Simulation summary

1. Li$_{4}$Ba (space group P6$_{3}$/mmc), (10$\bar{1}$1)-oriented surface, Li-terminated, with Li and Li beneath: r2SCAN work function 2.74 eV
2. monoclinic ZrO$_{2}$, Ga–Ge defect pair (Ga$_{\mathrm{Zr}}$–Ge$_{\mathrm{Zr}}$): r2SCAN acceptor ionization energy (0/-1) 0.31 eV, transition level ε(-1/-3) measured from the VBM 3.19 eV
3. SrW$_{0.75}$Mo$_{0.25}$O$_{4}$ (space group I4$_{1}$/a), chemically disordered alloy: r2SCAN mixing enthalpy 0.0 meV/atom, regular-solution interaction parameter 0.002 eV per shared site, volumetric mass density 5.92 g cm⁻³, excess volume over the linear Vegard interpolation between end members 0.0 %
4. YAgZrS$_{4}$ (space group Imma), (011)-oriented surface, terminated by half a plane of Y, with Ag beneath: r2SCAN direction-averaged surface stress (tensile positive) -0.4 N/m
5. Ag$_{2}$SiTe$_{3}$ (space group Cc), Te vacancy defect (Vac$_{\mathrm{Te}}$), Wyckoff site 4a, x = 0.39, y = 0.42, z = 0.11: r2SCAN+rVV10 with HSE06 band edges acceptor ionization energy (0/-1) 0.95 eV, transition level ε(0/-1) measured down from the CBM 0.16 eV
6. Bi2MgO4 (space group C2/m), Sm on Bi's site, in the growth that favours it most: r2SCAN with HSE06 band edges midgap formation energy 0.88 eV
7. CaV$_{0.625}$Zr$_{0.375}$O$_{3}$ (space group Pnma), chemically disordered alloy: r2SCAN+U E$_{form}$ -3.20 eV atom⁻¹
8. Ti3Al0.5Ga0.5 (space group P63/mmc), random alloy: r2SCAN E$_{form}$ -0.32 eV atom⁻¹
9. AgZnInTe$_{3}$ (space group Cm), substitutional Fe on the Zn site (Fe$_{\mathrm{Zn}}$), in the growth environment that most promotes this defect: r2SCAN+rVV10 with HSE06 band edges charge-state +1 formation energy (E$_{F}$ at the VB maximum) 0.46 eV, charge-state 0 formation energy (E$_{F}$ at the VB maximum) 0.41 eV, charge-state -1 formation energy (E$_{F}$ at the VB maximum) 1.30 eV
10. Hf$_{0.25}$Mg$_{0.75}$B$_{2}$ (space group P6/mmm), chemically disordered alloy: r2SCAN mean first-shell distance R for Hf–B pairs 2.49 Å, mean first-shell distance R for Mg–B pairs 2.50 Å
11. alpha-quartz SiO$_{2}$, Al–C defect pair (Al$_{\mathrm{Si}}$–C$_{\mathrm{Si}}$): r2SCAN transition level ε(+1/0) measured from the VBM 0.03 eV, acceptor ionization energy (0/-1) 1.26 eV
12. RhAt$_{3}$ (space group C2/m): r2SCAN+rVV10 exfoliation energy normalised by in-plane area 17.3 meV Å⁻², exfoliation energy 92 meV/atom, monolayer E$_{vac}$ − E$_{VBM}$ 5.32 eV
13. Fe0.467Co0.533Ti2S4 (space group C2/m), random alloy: r2SCAN (remark: One of its two starts of the spins gave no result, and may have been far lower, so its energies are only upper limits) E$_{form}$ -1.33 eV atom⁻¹
14. ZrOTe (space group P4/nmm): r2SCAN+rVV10 with HSE06 band edges (remark: only lower bounds) p-type limit of E$_{F}$ − E$_{V}$ -0.35 eV, n-type doping limit below the CBM -0.36 eV
15. BaFeTeO6 (space group C2): r2SCAN E$_{form}$ -1.79 eV atom⁻¹
16. PtSnSe (space group Pca21), N on Se's site: r2SCAN with HSE06 band edges zero-phonon energy for hole capture at a centre of charge -1 0.39 eV, d$_{FC}$ (hole capture, initial charge state -1) 0.44 eV, mean energy of the phonons coupled to hole capture by a centre of charge -1 10 meV, lower bound on the Huang–Rhys factor S for hole capture in charge state -1 43.1, crossing-point barrier for nonradiative multiphonon hole capture by the center in charge state -1 0.00 eV
17. EuTl$_{3}$ (space group Pm$\bar{3}$m), (111)-oriented surface, EuTl$_{3}$-terminated, with EuTl$_{3}$ beneath: r2SCAN outward relaxation of surface Tl atoms relative to the slab center 0.02 Å, outward relaxation of surface Eu atoms relative to the slab center 0.01 Å
18. CeTeCl (space group Pnma), (100)-oriented surface, Te-terminated, with Cl beneath: r2SCAN+rVV10 energy of occupied surface states above the valence band maximum 0.19 eV, energy separation of unfilled surface states below the conduction-band bottom 0.15 eV, direction-averaged surface stress (tensile positive) 1.6 N/m
19. Ca$_{3}$Rh$_{4}$Al$_{12}$ (space group P6$_{3}$/mmc), (10$\bar{1}$0)-oriented surface, terminated by half a plane of Ca, with 4 Al beneath: r2SCAN work function 3.35 eV
20. CoSb$_{2}$S$_{2}$O$_{4}$F$_{12}$ (space group P$\bar{1}$), (001)-oriented surface, F-terminated, with F and O beneath, from the bulk band edges: r2SCAN+U+rVV10 electron affinity χ 5.26 eV
21. Ti$_{2}$Mo$_{2}$C$_{3}$ (space group C2/m): r2SCAN cell volume per atom 11.3 Å³/atom
22. CuAlTeSe (space group Cc), substitutional N on the Se site (N$_{\mathrm{Se}}$): DD-RSH-CAM acceptor ionization energy (0/-1) 0.56 eV, transition level ε(0/-1) measured down from the CBM 2.15 eV
23. Cr$_{3}$GaC (space group Pm$\bar{3}$m), (100)-oriented surface, CrGa-terminated, with Cr$_{2}$C beneath: r2SCAN work function 4.01 eV
24. (Ga$_{0.625}$Al$_{0.375}$)$_{2}$O$_{3}$ (space group R$\bar{3}$c), chemically disordered alloy: r2SCAN E$_{form}$ -2.52 eV atom⁻¹
25. monoclinic HfO$_{2}$ (space group P2$_{1}$/c), C–W defect pair (C$_{\mathrm{O}}$–W$_{\mathrm{Hf}}$): HSE06 (remark: C_O–W_Hf can rearrange into a lower defect) metastable transition level ε(+3/+2) measured from the VBM 2.15 eV, metastable transition level ε(+3/+2) measured down from the CBM 3.54 eV, metastable transition level ε(+2/+1) measured from the VBM 2.54 eV, metastable transition level ε(+2/+1) measured down from the CBM 3.15 eV, metastable transition level ε(+1/0) measured from the VBM 1.93 eV, metastable donor ionization energy (+1/0) 3.75 eV
26. spinel ZnSc$_{2}$Se$_{4}$, (111)-oriented surface, terminated by half a plane of Sc, with Zn beneath, from the bulk band edges: r2SCAN ionization potential 4.66 eV
27. CaCuAs (space group P63/mmc), C on As's site, in the growth that favours it most: r2SCAN with HSE06 band edges charge-state 0 formation energy (E$_{F}$ at the VB maximum) 2.29 eV, charge-state -1 formation energy (E$_{F}$ at the VB maximum) 2.29 eV
28. TaMnP (space group Pnma), (100)-oriented surface, Ta-terminated, with Ta beneath and, on the other side, Mn-terminated, with P beneath: r2SCAN averaged surface energy E$_{surf}$ 2.32 J m-2, mean tensile surface stress averaged over in-plane directions 1.4 N/m
29. Mn$_{3}$B (space group Cmcm), (021)-oriented surface, Mn-terminated, with MnB beneath: r2SCAN outward relaxation of surface Mn atoms relative to the slab center 0.05 Å
30. Ba$_{2}$LaRu$_{0.75}$Bi$_{0.25}$O$_{6}$ (space group P$\bar{1}$), chemically disordered alloy: r2SCAN mean first-shell distance R for Ru–O pairs 1.97 Å, mean first-shell distance R for Bi–O pairs 2.09 Å
31. Ta0.5V1.5O5 (space group C2/c), random alloy: HSE06 E$_{g}$ to the CB edge at the BZ-boundary k-point (1, 0, 0) 3.06 eV, band gap from the valence band maximum to the conduction band edge near k = (0.17, 0.44, −0.08) 3.27 eV, band gap from the valence band maximum to the conduction band edge near k = (0, 0.56, 0) 3.27 eV, E$_{g}$ to the CB edge at the BZ-boundary k-point (0.5, 0.5, 0) 3.27 eV
32. K$_{2}$ThSeS$_{2}$ (space group C2/m), Th-on-K antisite (Th$_{\mathrm{K}}$), crystallographic site 2d, (x, y, z) = (0, 0.5, 0.5): HSE06 transition level ε(+3/+2) measured from the VBM 2.49 eV, transition level ε(+3/+2) measured down from the CBM 1.18 eV, transition level ε(+2/+1) measured from the VBM 2.90 eV, transition level ε(+2/+1) measured down from the CBM 0.76 eV, transition level ε(+1/0) measured from the VBM 3.17 eV, donor ionization energy (+1/0) 0.50 eV